formula  symmetry  case  method  remark  result
rhombohedral LiNbO3  R3c, no. 161  Rh substituting for Nb  HSE06  -  emission width at 300 K (electron capture at charge -1) 0.67 eV
ZB GaAs  -  Sn substituting for As  DD-RSH-CAM  a charge may not be stable; this method missed its lab check on levels  emission width at 300 K (electron capture at charge 0) 0.28 eV